Co3TiS5 (C2/m)
functional: r2SCAN+rVV10
density: 4.65 g/cm³
energy above competing phases: 35 meV/atom
cohesive energy: 4.74 eV/atom
states at Fermi level: 0.27 per eV per atom

Cu₂RhO₂F (C2/m)
functional: r2SCAN meta-GGA
remark: the magnetic order is undecided
magnetic moment: 0.02 μB per atom

MgNi₄As₃ (Imm2)
functional: r2SCAN+rVV10
magnetic moment: 0.00 μB per atom

BiNiO3 (R3)
functional: r2SCAN+U
volume: 12.3 Å³ per atom

2H-WS₂
functional: DD-r2SCANH with spin-orbit coupling
excess of the least direct gap over the band gap by DD-r2SCANH: 0.56 eV

Pd₃Sn₂Se₂ (R-3m), (01-15) face
functional: r2SCAN+rVV10
work function: 4.76 eV

Cu₂Sn₃SiN₄ (P2₁)
functional: r2SCAN+rVV10
formation energy: -0.20 eV per atom

rock-salt MnO (Fm-3m)
functional: r2SCAN meta-GGA
largest atomic moment: 4.17 μB
magnetisation: 0.00 T
lead of parallel spins over the best other order: -116 meV per magnetic atom
measured: ordered moment = 5 μB (for Mn, neutron diffraction)